compound; space group; theory; remark; heat of formation [eV atom⁻¹]
RaS2; No. 15; DFT-r2SCAN; -; -1.61
MgCdS2; No. 6; DFT-r2SCAN; -; -1.11
Ti6ReMoNi4; No. 139; DFT-r2SCAN; -; -0.36
Ta4Zr2C3; P31m; DFT-r2SCAN; -; -0.68
Sc6Sn2O; No. 225; DFT-r2SCAN; -; -1.12
CaZnGeS4; I-4; PET-OMat-S+D3(BJ) (machine-learned potential); -; -1.07
CuSi2; No. 123; PET-OMat-S (machine-learned potential); -; 0.25
Cd2Hg3Te5; No. 160; DFT-r2SCAN; -; -0.34
Ba2Zn2SiAl; P-6m2; mBEEF; doubtful: it includes the strain energy of another functional's geometry; -0.29
Fr2PI3Br2; No. 8; BEEF-vdW; -; -1.08
CdPb2SnTe4; No. 10; DFT (LDA); -; -0.32
V4InGaC2; P-6m2; DFT-HSE06; -; -0.55
KRhF6; R-3; DFT-HSE06; -; -1.93
Al7AsSb6; No. 160; PET-MAD-S 1.6 (machine-learned potential); -; -0.29
LaAuCuGa; No. 160; DFT-HSE06; -; -0.54
MoTeSe; No. 8; r2SCAN+SOC; doubtful: it includes the strain energy of another functional's geometry; -0.50
Ca3SbBr3; Pm-3m; DFT-r2SCAN; -; -2.03
Cd3Zn2S4Se; No. 160; DFT-HSE06; -; -0.82
SrGa2P2; No. 166; PET-OMat-S (machine-learned potential); -; -0.66
AsSeCl; No. 11; DFT (LDA); -; -0.52
HfTiGe2O8; No. 35; mBEEF; doubtful: it includes the strain energy of another functional's geometry; -2.64
LaAgPt2Al2; Cccm; mBEEF; -; -0.95
WNi6Sn; No. 123; PET-OMat-S (machine-learned potential); -; -0.11
Fe3CoSn8; No. 89; DFT-HSE06; doubtful: the cell isn't fully relaxed; 0.12